Calculated properties

K2Ag2ThS4 [C2/m] was studied in r2SCAN, where its mean distance from the Ag site to its 4 nearest neighbours equals 2.615 Å. ordered Cs0.5Rb0.5AgBr0.5Cl1.5 [Cm] was studied in HSE06, where its mean distance from the Ag site to its 4 nearest neighbours equals 2.646 Å. Within HSE06, Ag2ZnSiS2Te2 [C2] is found to have a mean distance from the Ag site to its 4 nearest neighbours of 2.691 Å. Within HSE06, AgTl2TaO4 [Cm] is found to have a mean distance from the Ag site to its 4 nearest neighbours of 2.383 Å.